Calculations on a freestanding 1.75 nm thick membrane with (112) surface orientation, made of niobium phosphide (I4_1md) (16-atomic-layer slab, asymmetrically terminated, topmost layer Nb, 300 K, J ∥ [11-1]) with r2SCAN meta-GGA (remark: not checked against measurements; magnetic here, unlike the bulk, perhaps spuriously; functionals differ widely on its moments) yield a width-normalized ballistic conductance at ΔE_F = -0.2 eV of 2.55 G₀/nm, a width-normalized ballistic conductance at ΔE_F = -0.1 eV of 2.56 G₀/nm, a width-normalized ballistic conductance at ΔE_F = +0.1 eV of 2.51 G₀/nm and a width-normalized ballistic conductance at ΔE_F = +0.2 eV of 3.53 G₀/nm. With RPBE on rescaled r²SCAN geometries, we obtain for a free-standing 1.14 nm thick (001) film of TaP (I41md) (8 atomic layers, unlike faces with the top one Ta-terminated, with 9 Cl atoms/nm² adsorbed in an ordered layer on the top face, 300 K, current along the less conductive in-plane <100> axis) (remark: not checked against measurements) a width-normalized ballistic conductance at ΔE_F = -0.2 eV of 5.00 G₀/nm, a width-normalized ballistic conductance at ΔE_F = -0.1 eV of 4.35 G₀/nm, a width-normalized ballistic conductance at ΔE_F = +0.1 eV of 2.46 G₀/nm and a width-normalized ballistic conductance at ΔE_F = +0.2 eV of 1.71 G₀/nm. Calculations on a freestanding 1.12 nm thick membrane with (101) surface orientation, made of copper dialuminide (I4/mcm) (conduction along [010] at 300 K, slab of 18 atomic layers cleaved to leave Al 0.34 Å above the underlying Cu plane on each face, ordered array of 4.3 Cl adatoms per nm² on the upper face) with RPBE on rescaled r²SCAN geometries (remark: not checked against measurements) yield a ballistic conductance normalised to width of 7.09 G₀/nm, a ballistic conductance per unit cross-sectional area of 0.479 ×10¹⁵ S/m², a (G_bal/A)/(G_bal/A)_bulk of 0.508 and a conductivity relative to bulk at the same constant relaxation time of 0.291. With RPBE on rescaled r²SCAN geometries, we obtain for a freestanding 1.21 nm thick membrane with (110) surface orientation, made of rhodium metal (Fm-3m) (9 layers of atoms, upper face decorated with ordered nitrogen adatoms (9.8 nm⁻²), J ∥ [1-10], T = 300 K) (remark: not checked against measurements; functionals differ widely on its moments) a ballistic conductance normalised to width of 22.8 G₀/nm, a ballistic conductance per unit cross-sectional area of 1.44 ×10¹⁵ S/m², a (G_bal/A)/(G_bal/A)_bulk of 0.638, a conductivity relative to bulk at the same constant relaxation time of 0.391 and a fraction of the adsorbate-free film's ballistic conductance along the same lattice direction of 0.860. With PBEsol + non-self-consistent spin-orbit coupling on rescaled r²SCAN geometries, we obtain for a freestanding 0.29 nm thick membrane with (110) surface orientation, made of ditantalum silicide (I4/mcm) ([001] transport at 300 K, 3 atomic layers, two Ta-terminated surfaces with an as-cut outer Ta–Si interlayer distance of 0.75 Å) (remark: not checked against measurements; the relaxation wasn't fully converged; functionals differ widely on its moments) a ballistic conductance normalised to width of 4.10 G₀/nm, a ballistic conductance per unit cross-sectional area of 1.10 ×10¹⁵ S/m², a (G_bal/A)/(G_bal/A)_bulk of 3.38 and a conductivity relative to bulk at the same constant relaxation time of 3.06. With r2SCAN meta-GGA, we obtain for a freestanding 0.68 nm thick membrane with (111) surface orientation, made of ScAl (Pm-3m) (7 atomic planes, both outermost planes Al, [1-21] transport at 300 K) (remark: not checked against measurements) a width-normalized ballistic conductance at ΔE_F = -0.2 eV of 3.77 G₀/nm, a width-normalized ballistic conductance at ΔE_F = -0.1 eV of 2.31 G₀/nm, a width-normalized ballistic conductance at ΔE_F = +0.1 eV of 3.34 G₀/nm and a width-normalized ballistic conductance at ΔE_F = +0.2 eV of 2.60 G₀/nm. Calculations on a freestanding 1.13 nm thick membrane with (110) surface orientation, made of cobalt disilicide (Fm-3m) (6 layers of atoms, upper face decorated with ordered nitrogen adatoms (5 nm⁻²), J ∥ [001], T = 300 K) with RPBE on rescaled r²SCAN geometries (remark: not checked against measurements) yield a width-normalized ballistic conductance at ΔE_F = -0.2 eV of 5.83 G₀/nm, a width-normalized ballistic conductance at ΔE_F = -0.1 eV of 5.55 G₀/nm, a width-normalized ballistic conductance at ΔE_F = +0.1 eV of 7.76 G₀/nm and a width-normalized ballistic conductance at ΔE_F = +0.2 eV of 7.03 G₀/nm. With PBEsol + non-self-consistent spin-orbit coupling on rescaled r²SCAN geometries, we obtain for a freestanding 2.95 nm thick membrane with (001) surface orientation, made of niobium arsenide (I4_1md) (20-atomic-layer asymmetric slab, ordered H adsorption on the Nb-terminated top side at 8.3 × 10¹⁴ atoms/cm², 300 K, conduction along the low-conductance in-plane <100> axis) (remark: not checked against measurements; functionals differ widely on its moments) a ballistic conductance normalised to width of 7.74 G₀/nm, a ballistic conductance per unit cross-sectional area of 0.205 ×10¹⁵ S/m², a (G_bal/A)/(G_bal/A)_bulk of 4.43 and a conductivity relative to bulk at the same constant relaxation time of 3.38. With PBEsol on rescaled r²SCAN geometries, we obtain for a freestanding 1.42 nm thick membrane with (100) surface orientation, made of Mo3Al (Pm-3n) (11-atomic-layer slab, Al/Mo termination on both surfaces, T = 300 K, transport along the higher-conductivity in-plane <100> direction) (remark: not checked against measurements) a ballistic conductance normalised to width of 9.51 G₀/nm, a ballistic conductance per unit cross-sectional area of 0.521 ×10¹⁵ S/m², a (G_bal/A)/(G_bal/A)_bulk of 0.936 and a conductivity relative to bulk at the same constant relaxation time of 0.697. Calculations on a free-standing 3.03 nm thick (10-10) film of WC (P-6m2) (24 atomic layers, unlike faces with the top one C-terminated, 300 K, current along [1-210]) with PBEsol on rescaled r²SCAN geometries (remark: not checked against measurements; functionals differ widely on its moments) yield a width-normalized ballistic conductance at ΔE_F = -0.2 eV of 21.9 G₀/nm, a width-normalized ballistic conductance at ΔE_F = -0.1 eV of 19.7 G₀/nm, a width-normalized ballistic conductance at ΔE_F = +0.1 eV of 16.1 G₀/nm and a width-normalized ballistic conductance at ΔE_F = +0.2 eV of 13.8 G₀/nm. With RPBE on rescaled PBEsol geometries, we obtain for a free-standing 1.84 nm thick (110) film of Co (Fm-3m) (15 atomic layers, 300 K, current along [001]) (remark: not checked against measurements; a lower magnetic state may have been missed) a ballistic conductance normalised to width of 32.5 G₀/nm, a ballistic conductance per unit cross-sectional area of 1.34 ×10¹⁵ S/m², a (G_bal/A)/(G_bal/A)_bulk of 0.812, a conductivity relative to bulk at the same constant relaxation time of 0.735 and a majority-spin ballistic conductance fraction G_maj/(G_maj + G_min) of 32 %. With PBEsol on rescaled r²SCAN geometries, we obtain for a freestanding 1.06 nm thick membrane with (01-12) surface orientation, made of Pt2Al3 (P-3m1) (15 atomic layers thick, [01-1-1] transport direction, T = 300 K) (remark: not checked against measurements) a ballistic conductance normalised to width of 3.36 G₀/nm, a ballistic conductance per unit cross-sectional area of 0.247 ×10¹⁵ S/m², a (G_bal/A)/(G_bal/A)_bulk of 0.553 and a conductivity relative to bulk at the same constant relaxation time of 0.280.